Compound & Symmetry & Case & Theory & Remark & Result \\
\hline
InCrSe$_3$ & Cmc2$_1$, No. 36 & - & r2SCAN+rVV10 & - & hole conductivity effective mass (directional harmonic mean) 0.433 m_0; largest on-site spin moment 3.181 μ_B \\
ZrSi$_3$S$_8$ & P-3m1, No. 164 & - & r2SCAN+D3(BJ) & doubtful & hole conductivity effective mass (directional harmonic mean) 0.415 m_0 \\
Zn$_3$CdMgTe$_5$ & Cm, No. 8 & - & DFT (PBEsol) & - & hole conductivity effective mass (directional harmonic mean) 0.228 m_0; modulus of rigidity (Hill average) 18.34 GPa; Hill Young's modulus E$_H$ 48.44 GPa; Poisson's ratio ν$_H$ in the Hill approximation 0.321; polycrystalline P-wave velocity 3.603 km/s \\
RaFAt & P4/nmm, No. 129 & - & HISS & doubtful & hole conductivity effective mass (directional harmonic mean) 0.765 m_0 \\
SiC$_3$N$_4$ & Pm, No. 6 & - & DFT (r2SCAN) & - & hole conductivity effective mass (directional harmonic mean) 0.693 m_0; mixing enthalpy with respect to Pnnm CN and Pnnm SiN 230.6 meV atom⁻¹ \\
HfIn$_2$SiO$_7$ & Cm, No. 8 & - & DFT (PBEsol) & doubtful & hole conductivity effective mass (directional harmonic mean) 2.917 m_0 \\
Zn$_2$Cu$_4$SiGeS$_8$ & C2, No. 5 & - & sX-LDA & - & hole conductivity effective mass (directional harmonic mean) 0.577 m_0 \\
InSb$_3$S$_2$Te$_4$ & P1, No. 1 & 2D slab, 1L & r2SCAN+D3(BJ) & - & hole conductivity effective mass (directional harmonic mean) 0.343 m_0 \\
Ca4Bi3SbO14 & C2/m & - & DFT (r2SCAN) & doubtful & hole conductivity effective mass (directional harmonic mean) 2.407 m_0 \\
InGeTe$_3$ & R-3, No. 148 & 2D slab, thickness of 2 layers & rVV10 & - & hole conductivity effective mass (directional harmonic mean) 0.231 m_0 \\
CaAl2Se4 & I422 & - & mTASK & doubtful & hole conductivity effective mass (directional harmonic mean) 1.069 m_0 \\
SnO$_2$ & P-3m1, No. 164 & 2D slab, 1L & rev-vdW-DF2 & doubtful & hole conductivity effective mass (directional harmonic mean) 3.606 m_0 \\
BiSb$_5$Se$_6$Te$_3$ & Cm, No. 8 & - & DFT (LDA) & - & hole conductivity effective mass (directional harmonic mean) 0.237 m_0 \\
WMoS3Se & P2/m & sheet, 2 layers & LAK & - & hole conductivity effective mass (directional harmonic mean) 1.508 m_0 \\
Cs$_2$IBr$_3$F$_2$ & I4mm, No. 107 & - & mTASK & doubtful & hole conductivity effective mass (directional harmonic mean) 2.526 m_0 \\
CsKPdH6 & F-43m & - & DFT (r2SCAN) & doubtful & hole conductivity effective mass (directional harmonic mean) 2.339 m_0 \\
AsP$_5$ & Cm, No. 8 & 2D slab, thickness of 3 layers & r2SCAN+rVV10 & - & hole conductivity effective mass (directional harmonic mean) 0.332 m_0 \\
Rb3BiS4 & I-43m & - & DFT (PBEsol) & - & hole conductivity effective mass (directional harmonic mean) 2.101 m_0 \\
Cd$_2$PbSeTe$_2$ & Cm, No. 8 & - & DFT (r2SCAN) & - & hole conductivity effective mass (directional harmonic mean) 0.669 m_0 \\
GaAgMg$_2$S$_4$ & I-42m, No. 121 & - & LAK & - & hole conductivity effective mass (directional harmonic mean) 2.142 m_0 \\
Zr3TiS4Se4 & Cm & - & r2SCAN+D3(BJ)-ATM & - & hole conductivity effective mass (directional harmonic mean) 0.291 m_0 \\
Mg3CdAsSe2I & P1 & - & DFT (PBEsol) & doubtful & hole conductivity effective mass (directional harmonic mean) 0.486 m_0 \\
CdPb$_2$Se$_3$ & P-3m1, No. 164 & - & DFT (r2SCAN) & - & hole conductivity effective mass (directional harmonic mean) 0.385 m_0 \\
Sr2Ca6SiGe3 & Pm & - & DFT (r2SCAN) & - & hole conductivity effective mass (directional harmonic mean) 0.434 m_0; mixing enthalpy with respect to Pmc21 SrCa$_3$Ge$_2$ and Pmc21 SrCa$_3$Si$_2$ 0.220 meV atom⁻¹ \\
RaAgSF & P4/nmm & - & DFT (PBEsol) & - & hole conductivity effective mass (directional harmonic mean) 0.657 m_0; modulus of rigidity (Hill average) 25.78 GPa; Hill Young's modulus E$_H$ 67.44 GPa; elastic constant C$_{11}$ 101.1 GPa; elastic constant C$_{12}$ 32.60 GPa \\
CaSrCsO$_6$I & R3, No. 146 & - & DFT (r2SCAN) & doubtful: two programs disagree under PBEsol & hole conductivity effective mass (directional harmonic mean) 3.555 m_0 \\
Tl$_2$TeCl$_2$Br$_4$ & C2/m, No. 12 & - & r2SCAN+rVV10 & - & hole conductivity effective mass (directional harmonic mean) 3.204 m_0 \\
HgCsFCl$_2$ & P2$_1$/m, No. 11 & - & optB88-vdW & doubtful & hole conductivity effective mass (directional harmonic mean) 3.931 m_0 \\
C$_{16}$N$_8$H$_{48}$BrCl$_3$ & P1, No. 1 & - & DFT (LDA) & doubtful & hole conductivity effective mass (directional harmonic mean) 4.462 m_0 \\
MoWTe$_4$ & Cmm2, No. 35 & 2D slab, thickness of 3 layers & rVV10 & doubtful & hole conductivity effective mass (directional harmonic mean) 2.145 m_0 \\
Al$_4$GaPSb$_4$ & Imm2, No. 44 & - & TASK & - & hole conductivity effective mass (directional harmonic mean) 0.306 m_0 \\
CrMg$_2$SrN$_4$ & Pmn2$_1$, No. 31 & - & r2SCAN+rVV10 & - & hole conductivity effective mass (directional harmonic mean) 1.802 m_0 \\